Calculated properties

r²SCAN+SOC gives La2Y2O4TeSe (Amm2) (-2% biaxial strain in the (001) plane) a computed VBM–CBM gap of 2.51 eV. evGW@r²SCAN predicts that 2H-WSe₂ has a computed VBM–CBM gap of 1.53 eV. As measured, WSe2 (P63/mmc) has a band gap of 1.2 eV (n-type).